compound  symmetry  functional  ⟨V_Bader⟩(Y) [Å^3]  ⟨V_Bader⟩(Th) [Å^3]
Y2Th  R-3m  r2SCAN meta-GGA  26.9  43.5